Simulation summary

With PBEsol, we obtain for orthorhombic NiInLi2F8 (Cmmm, #65) (external pressure of 9 GPa) (remark: doubtful) an electron effective mass of 2.80 m_e.
With r2SCAN, we obtain for orthorhombic In2RhCa (Cmcm, #63) a density of states within about 0.2 eV of the Fermi level of 0.490 states/eV per atom.